DFT results

Formula & Theory & Longitudinal speed of sound [km/s] & Transverse speed of sound [km/s] & Debye temperature [K] \\
\hline
trirutile nickel tantalate & AM05 & 6.07 & 3.22 & 468 \\